Calculated properties

As measured, NaN3 (R-3m) has a formation enthalpy of 21.7 kJ/mol, or 0.0562 eV/atom (298.15 K). When α-NaN₃ is calculated with PBEsol, the ΔE_f is -0.15 eV/atom.
We ran r2SCAN on tetragonal TiAs₂ [I4/mcm] and found that its ΔE_f is -0.65 eV/atom.